Calculated properties

Task: estimate the SevenNet-l3i5 (machine-learned potential) result for I substituting for Te in rock-salt LaTe [Fm-3m] (1 in 16).
Answer: substitution energy 0.86 eV

Task: estimate the PBEsol result for a neutral S monovacancy ($\mathrm{V_{S}}$) (site 2 of 4) in Zn$_6$S$_4$SeTe [No. 156] (relative to the pure elements, supercell of 36 atoms).
Answer: formation energy 3.75 eV

Task: estimate the PBEsol result for the (11$\bar{2}$0) face of cadmium manganese telluride CdMnTe$_2$ [No. 164] (8.3 Å slab).
Answer: largest spin moment on one atom 4.133 μB

Task: estimate the PBE result for the Fe-Pt-Ni compound Fe$_5$PtNi$_4$ [No. 47].
Answer: lattice constant a 2.581 Å, lattice constant b 3.603 Å, lattice constant c 12.82 Å, density 9.878 g/cm³, mean distance to the nearest neighbour 2.494 Å and shortest distance between two atoms 2.472 Å